{"compound": "interstitial O at the coincidence interface of tetragonal MoSi2(110) with Ru(0001)", "system": "most stable site, one solute atom per 1.24 nm², matched at 7:19 surface cells, rotated by 4.2°, Ru strained by 1.6% and 1.3%", "method": "DFT (r2SCAN)", "remark": "an idealized interface, with no sites tried inside the Ru", "shortest O-Ru distance from the solute [Å]": 1.94, "shortest O-Mo distance from the solute [Å]": 2.03, "shortest O-Si distance from the solute [Å]": 2.39, "Bader charge of the O solute [e]": -1.04, "Voronoi volume of the O solute [Å³]": 10.0}